DFT results

Formula  Symmetry  Method  Result
tetragonal GdU4N4S5  #139  r²SCAN  nearest neighbours (U–N) 2.20 Å; nearest neighbours (Gd–S) 2.69 Å; nearest neighbours (U–S) 2.93 Å
Fe2CoZn  P4/mmm  r²SCAN  nearest neighbours (Fe–Co) 2.55 Å; nearest neighbours (Fe–Zn) 2.55 Å
orthorhombic KBa2Br5  #71  r2SCAN+rVV10  nearest neighbours (Ba–Br) 3.06 Å; nearest neighbours (K–Br) 3.82 Å
triclinic C11H8O4  #2  r2SCAN+rVV10  nearest neighbours (C–H) 1.08 Å; nearest neighbours (C–O) 1.21 Å; nearest neighbours (C–C) 1.37 Å
cubic Sr2Pd6Ge  #225  r²SCAN  nearest neighbours (Pd–Ge) 2.43 Å; nearest neighbours (Sr–Pd) 3.13 Å
tetragonal Ca2Ni3AlAs4  #115  r²SCAN  nearest neighbours (Ni–As) 2.37 Å; nearest neighbours (Al–As) 2.52 Å; nearest neighbours (Ca–Ni) 3.12 Å
monoclinic Mg3RhBi  #6  r²SCAN  nearest neighbours (Mg–Rh) 2.62 Å; nearest neighbours (Rh–Bi) 2.73 Å; nearest neighbours (Mg–Mg) 2.89 Å
tetragonal Sc5PdZn4  #123  r²SCAN  nearest neighbours (Sc–Pd) 2.85 Å; nearest neighbours (Sc–Zn) 2.87 Å
NiFeSnO4  Imma  r2SCAN+U  nearest neighbours (Fe–O) 1.98 Å; nearest neighbours (Sn–O) 2.04 Å; nearest neighbours (Ni–O) 2.08 Å
tetragonal La2Rh4GaSi3  #115  r²SCAN  nearest neighbours (Rh–Si) 2.43 Å; nearest neighbours (Rh–Ga) 2.50 Å; nearest neighbours (La–Rh) 3.19 Å
orthorhombic Fr2ZrSe3  #63  r2SCAN+rVV10  nearest neighbours (Zr–Se) 2.49 Å; nearest neighbours (Fr–Se) 3.66 Å
orthorhombic Y2Ni2Sn  #65  r²SCAN  nearest neighbours (Ni–Ni) 2.43 Å; nearest neighbours (Ni–Sn) 2.75 Å; nearest neighbours (Y–Ni) 2.84 Å
monoclinic Mg2In5Bi4  #10  r2SCAN+rVV10  nearest neighbours (Mg–Bi) 3.10 Å; nearest neighbours (In–In) 3.22 Å; nearest neighbours (Mg–In) 3.24 Å
hexagonal Y3AgSiS7  #173  r²SCAN  nearest neighbours (Si–S) 2.10 Å; nearest neighbours (Ag–S) 2.42 Å; nearest neighbours (Y–S) 2.78 Å
triclinic Rb2LiNp3S8  #1  r2SCAN+rVV10  nearest neighbours (Np–S) 2.56 Å; nearest neighbours (Li–S) 2.67 Å; nearest neighbours (Rb–S) 3.28 Å
cubic Mn2GeS4  #227  r²SCAN  nearest neighbours (Ge–S) 2.27 Å; nearest neighbours (Mn–S) 2.55 Å
cubic Pt4Cu3B3  #220  r²SCAN  nearest neighbours (Pt–B) 2.15 Å; nearest neighbours (Cu–B) 2.38 Å
Ba8Pd2Ag  C2/m  r²SCAN  nearest neighbours (Ba–Pd) 3.10 Å; nearest neighbours (Ba–Ag) 3.23 Å
Ta6RhPt  Pm-3  r²SCAN  nearest neighbours (Ta–Ta) 2.57 Å; nearest neighbours (Ta–Pt) 2.88 Å; nearest neighbours (Ta–Rh) 2.88 Å
monoclinic KTl2UCl8  #10  r2SCAN+rVV10  nearest neighbours (U–Cl) 2.50 Å; nearest neighbours (Tl–Cl) 2.88 Å; nearest neighbours (K–Cl) 3.10 Å
trigonal Ag6PdF8  #162  r²SCAN  nearest neighbours (Pd–F) 2.18 Å; nearest neighbours (Ag–F) 2.46 Å
Tl2PbNpF8  I-4m2  r2SCAN+U  nearest neighbours (Np–F) 2.29 Å; nearest neighbours (Pb–F) 2.60 Å; nearest neighbours (Tl–F) 2.76 Å
monoclinic Rb3Ca2CuCl9  #12  r2SCAN+rVV10  nearest neighbours (Cu–Cl) 2.25 Å; nearest neighbours (Ca–Cl) 2.66 Å; nearest neighbours (Rb–Cl) 3.29 Å
Ba8RhPt2In  P2/m  r²SCAN  nearest neighbours (Ba–Rh) 3.03 Å; nearest neighbours (Ba–Pt) 3.15 Å; nearest neighbours (Ba–In) 3.45 Å
rhombohedral MgMn3Br8  #166  r2SCAN+U+rVV10  nearest neighbours (Mg–Br) 2.68 Å; nearest neighbours (Mn–Br) 2.69 Å
tetragonal Ti2Co2Pd  #127  r²SCAN  nearest neighbours (Co–Co) 2.34 Å; nearest neighbours (Ti–Co) 2.43 Å; nearest neighbours (Co–Pd) 2.69 Å
monoclinic RbNpVO6  #5  r2SCAN+U  nearest neighbours (V–O) 1.70 Å; nearest neighbours (Np–O) 1.78 Å; nearest neighbours (Rb–O) 2.92 Å
orthorhombic Ba2SrAlGe2  #72  r²SCAN  nearest neighbours (Al–Ge) 2.65 Å; nearest neighbours (Sr–Ge) 3.20 Å; nearest neighbours (Ba–Ge) 3.30 Å
tetragonal CoNi4Al5  #123  r²SCAN  nearest neighbours (Co–Al) 2.45 Å; nearest neighbours (Ni–Al) 2.47 Å
orthorhombic Tl2CuCoO4  #70  r2SCAN+U+rVV10  nearest neighbours (Co–O) 1.82 Å; nearest neighbours (Cu–O) 1.82 Å; nearest neighbours (Tl–O) 2.39 Å
Ba6RhAu  P-31c  r²SCAN  nearest neighbours (Ba–Rh) 3.08 Å; nearest neighbours (Ba–Au) 3.31 Å
monoclinic Li3TbY2Se6  #12  r²SCAN  nearest neighbours (Li–Se) 2.84 Å; nearest neighbours (Y–Se) 2.86 Å; nearest neighbours (Tb–Se) 2.87 Å